Simulation summary

| crystal | space group | case | method | result |
|---|---|---|---|---|
| sodium hydrogen fluoride | #166 | Pb_{Na}, 1 out of 8 | optB88-vdW | calculated widest DOS gap near the Fermi level EF 4.752 eV; calculated energy gap between occupied and unoccupied states 0.393 eV |
| scandium sesquitelluride | #71 | (010) face, 8.7-Å-thick slab | r2SCAN meta-GGA | surface energy per unit area 0.3 J m-2 |